CaZn2Si2 (I4/mmm, No. 139), (100) surface, 4.2 Å thin film by r²SCAN => surface energy 0.99 J/m^2
InSb, tungsten-for-indium substitution (W_In), 1/16 substitution by optB88-vdW (remark: doubtful: the moment doesn't fit the electron count, so bands are partly filled on this k-mesh) => M_tot per cell 1.252 Bohr magnetons, largest atomic spin magnetic moment 0.809 Bohr magnetons
YSc2Cu (Cmcm) by GGA-PBEsol => mean density of states in a window of roughly ±0.4 eV centred on EF 1.181 states/eV per atom
Zr6CoSe2 (P31m, No. 157) by HSE => mean density of states in a window of roughly ±0.4 eV centred on EF 0.476 states/eV per atom
Pt2Si (P31m), Re substituting for Pt (4-fold site), 1 in 18 by HSE (remark: doubtful: it includes the strain energy of another functional's geometry) => energy of substitution 2.35 eV
NbW (Fd-3m, No. 227), (111) surface, 11.1 Å thin film by GGA-PBEsol => surface energy 3.23 J/m^2
ordered Mg0.4Zn0.6S (Imm2, No. 44), neutral missing zinc atom (v_Zn) (site 2 of 2), 30-atom supercell, elemental reference states by r²SCAN => E_f 4.86 eV
VMo2 (Cmcm, No. 63) by HSE => theoretical energy gap 0.00 eV
SnPbSe2 (Pmc21, No. 26) by rev-vdW-DF2 => mass per unit volume 7.171 g/cm^3, mean nearest-neighbor separation 2.804 Å, mean interatomic distance between tin and its 3 nearest neighbouring atoms 2.804 Å, mean interatomic distance between lead and its 3 nearest neighbouring atoms 2.947 Å
HgHI (P1, No. 1), two-dimensional crystal, 2 ML by PBEsol+D3(BJ) (remark: doubtful) => harmonic average of the effective mass of holes over crystal directions 4.475 m0
TaNbPt6 (Pmm2) by HSE => theoretical energy gap 0.00 eV
Ti4Co5Ag (P4/mmm), (110) surface, 8.4 Å film by BEEF-vdW (remark: doubtful: it includes the strain energy of another functional's geometry) => surface energy 1.86 J/m^2
TaRhCu4 (F-43m), Pt substituting for Rh, 1 in 4 by HSEsol => mean density of states in a window of roughly ±0.4 eV centred on EF 0.288 states/eV per atom
ordered Hf0.5Zr0.5Sb0.5As0.5 (P-6m2, No. 187) by GGA-PBEsol => theoretical energy gap 0.00 eV
Cu4Al (I4/m), (101) surface, 9.2 Å film by N12 => vacuum work function 4.07 eV
Mg3MoN3 (Cmcm) by HSE (remark: doubtful: it includes the strain energy of another functional's geometry) => formation energy from the elements -0.58 eV/atom
MoFeGa (P-62m), V substituting for Mo, 1 in 9 by rev-vdW-DF2 (remark: doubtful: the average over energy may be far from the value at the Fermi level itself, and can even change the other way) => mean density of states in a window of roughly ±0.4 eV centred on EF 0.577 states/eV per atom
AlGa2S3 (Cm, No. 8) by TPSSh => theoretical energy gap 2.58 eV
HfSTe (P3m1, No. 156), two-dimensional crystal, 1 monolayer by HSE12s (remark: doubtful) => ionization potential 4.98 eV
U3ReO12 (Im-3m, No. 229) by HISS => largest atomic spin magnetic moment 0.303 Bohr magnetons
ZrMn6AlSn5 (P-6m2) by GGA-PBEsol => a 5.266 Å, length of lattice vector c 8.731 Å
HfZr2NbN4 (P4/mmm, No. 123), bismuth-for-zirconium substitution (Bi_Zr), 1/8 substitution by optB88-vdW (remark: doubtful: it includes the strain energy of another functional's geometry) => energy of substitution 8.20 eV
TiTa6Nb2 (P-3m1, No. 164) by r²SCAN => mean density of states in a window of roughly ±0.2 eV centred on EF 1.355 states/eV per atom
K2Ag2TiSe4 (C222, No. 21), neutral titanium antisite on the silver site (Ti_Ag) (site 2 of 2), 36-atom simulation cell by r²SCAN => M_tot per cell 1 Bohr magnetons, largest atomic spin magnetic moment 0.435 Bohr magnetons